compound; symmetry; method; result
Cu2Au3Al2; Immm; r²SCAN; "shortest Cu–Cu distance 2.36 Å; minimum Cu–Al interatomic distance 2.47 Å; minimum Cu–Au interatomic distance 2.71 Å"
Gd2SiI2; P-3m1; HSE06; calculated energy gap 0.40 eV